AsF6NS2 in C2/m, No. 12; r2SCAN+rVV10; mean electron mass: 2.90 m_e
AuPt9V2 in P4/mmm, No. 123; r²SCAN; states at Fermi level with spin-orbit coupling: 0.87 per eV per atom
NiRh4V5 in Pmmm, No. 47; r²SCAN; plasma frequency: 3.92 eV; rms Fermi velocity: 3.08 ×10⁵ m/s; resistivity times mean free path: 10.8 ×10⁻¹⁶ Ω m²; lowest plasma frequency: 2.97 eV; highest plasma frequency: 4.61 eV; resistivity times mean free path along best axis: 7.97 ×10⁻¹⁶ Ω m²
GaIr2SiSr2 in P4mm, No. 99; r²SCAN; plasma frequency: 3.21 eV; rms Fermi velocity: 4.46 ×10⁵ m/s; resistivity times mean free path: 21.9 ×10⁻¹⁶ Ω m²; lowest plasma frequency: 3.15 eV; highest plasma frequency: 3.33 eV; resistivity times mean free path along best axis: 21.0 ×10⁻¹⁶ Ω m²
AgCrHfS4 in Cm, No. 8; r²SCAN; sizes of spin moments (with spin-orbit coupling, Cr): 2.76 μB
AsMnRb in P4/nmm, No. 129; r2SCAN+rVV10; mean Bader basin volume (Rb): 28.6 Å³; mean Bader basin volume (Mn): 14.8 Å³; mean Bader basin volume (As): 34.7 Å³
Mn4O12P3 in P-1, No. 2; HSE; calculated least direct gap: 1.99 eV
Na2AuTeI6 in P1; r2SCAN+rVV10 shifted to the HSE06 gap; calculated onset above band gap: 0.15 eV; onset of direct absorption at 10 per μm: 0.83 eV; efficiency of an ideal solar cell 0.5 μm thick by direct absorption: 16.2 %
Na5LiBr6 in C2/m; HSE; calculated least direct gap: 5.57 eV; calculated band gap with spin-orbit coupling: 5.38 eV; calculated least direct gap with spin-orbit coupling: 5.38 eV
F8Ra2Re in C2/m, No. 12; r²SCAN; distance to the next valence band of its spin: 0.00 eV; distance to the valence top of the other spin: 2.53 eV
FeHf2Pd in P4/mmm, No. 123; r²SCAN; reflectance (450 nm): 48 %; reflectance (550 nm): 46 %; reflectance (633 nm): 50 %; reflectance (650 nm): 51 %
OZnZr6 in P-1, No. 2; r²SCAN; mean Bader basin volume (Zr): 20.5 Å³; mean Bader basin volume (Zn): 23.2 Å³; mean Bader basin volume (O): 10.6 Å³
Ag2Cl6CuHg in P1, No. 1; r2SCAN+rVV10; net moment: 0.00 μB/atom
BaGa2Sb2 in R-3m, No. 166; r2SCAN+rVV10; interband ε2 (0.5 eV): 2.5; interband ε2 (0.75 eV): 2.5; interband ε2 (1 eV): 3.4; interband ε2 (1.25 eV): 5.2; interband ε2 (1.5 eV): 9.5; interband ε2 (2 eV): 15
B6Ni12Tb in R-3m, No. 166; r²SCAN; interband ε2 (0.5 eV): 89; interband ε2 (0.75 eV): 59; interband ε2 (1 eV): 37; interband ε2 (1.25 eV): 29; interband ε2 (1.5 eV): 24; interband ε2 (2 eV): 16
C24H32O5 in P1, No. 1; r2SCAN+rVV10; volume: 8.6 Å³/atom
AlPRu2 in P4/mmm, No. 123; r²SCAN; plasma frequency: 5.53 eV; rms Fermi velocity: 9.53 ×10⁵ m/s; resistivity times mean free path: 15.9 ×10⁻¹⁶ Ω m²; lowest plasma frequency: 4.54 eV; highest plasma frequency: 5.96 eV; resistivity times mean free path along best axis: 13.5 ×10⁻¹⁶ Ω m²
BaIrBi2 in Cmcm; r2SCAN+rVV10; resistivity times mean free path along worst axis: 59.7 ×10⁻¹⁶ Ω m²
Ac2BiK3O6 in C2/m, No. 12; HSE; calculated band gap: 4.62 eV
Au2NbTa2 in I4/mmm, No. 139; r²SCAN; interband ε2 (0.5 eV): 46; interband ε2 (0.75 eV): 32; interband ε2 (1 eV): 29; interband ε2 (1.25 eV): 24; interband ε2 (1.5 eV): 23; interband ε2 (2 eV): 22
CaCu4Zn8 in I4/mmm; r²SCAN; absorption of a small sphere in water (400 to 700 nm): 18 μm²/μm³; absorption of a small sphere in water (700 to 1350 nm): 2.2 μm²/μm³
beta-Ag3O4V; r²SCAN; field gradient Vzz (V): 0.196 ×10²¹ V/m²; field gradient's asymmetry (V): 0.00; quadrupole coupling size (V): 0.246 MHz; highest NQR line (V): 0.053 MHz; field gradient Vzz (O): 1.20 ×10²¹ V/m²; field gradient's asymmetry (O): 0.03
BaBe2F8Mn in C2/m, No. 12; r2SCAN+U; mean spins with what they induce (Mn): 5 μB
HfP2 in Pnma; r²SCAN; unscreened plasma energy of free electrons: 2.10 eV; least unscreened plasma energy over polarisations: 1.49 eV; lowest plasmon: 20.38 eV; sunlight absorbed by an opaque piece: 51 %; daylight through a 10 nm film: 24 %; width of hyperbolic range: 0.00 eV
FeIrNiW in I-4m2, No. 119, iridium-193 Mössbauer spectra; r²SCAN; isomer shift against Ir metal (Ir): 1.25 mm/s
Cs3Sb3Sn in Cm, No. 8; r2SCAN+rVV10; states at the Fermi level: 0.022 per eV per atom
ErPd2Si2 in I4/mmm, No. 139; r²SCAN; width of hyperbolic range: 0.00 eV; mean interband ε2 from 800 to 2500 nm: 27
vanadomalayaite (CaO5SiV); r2SCAN+U; largest spin moment within a sphere: 0.79 μB; best other order less best altermagnet: -6.2 meV per magnetic atom
CuCo2(PO4)2 in P-1; r2SCAN+U; bulk modulus: 96 GPa
BiZnO3 in P-1; r²SCAN; distance to the next valence band: 0.08 eV
NbRh in Amm2; r²SCAN; plasma frequency: 3.92 eV; rms Fermi velocity: 3.99 ×10⁵ m/s; resistivity times mean free path: 13.5 ×10⁻¹⁶ Ω m²; lowest plasma frequency: 2.36 eV; highest plasma frequency: 5.46 eV; resistivity times mean free path along best axis: 6.97 ×10⁻¹⁶ Ω m²
Cs3VCl6·4H2O in Immm, No. 71; r2SCAN+U; mean electron mass: 20.00 m_e